First-principles data

Task: estimate the DFT-r2SCAN result for a Zn atom (with a share of the trapped electrons; neighbours O at 1.88 Å; H at 1.64 Å; nearest metal In at 2.58 Å; 1.64 Å from the defect) at an O vacancy holding one H (charge -1; as H on metal; the missing O was bonded to 1 Ga and 2 Zn; nearest metals Zn at 1.8 Å, Zn at 2.5 Å, Ga at 2.7 Å, Zn at 3.4 Å and Ga at 3.8 Å) in low-density amorphous InGaZnO4 (5.53 g/cm³) (remark: a learned potential made the glass; metals trap two of the electrons, and in HSE06 such forms are almost never as stable as charge +1).
Answer: number of s electrons gained within the atom's sphere on introducing the defect 0.11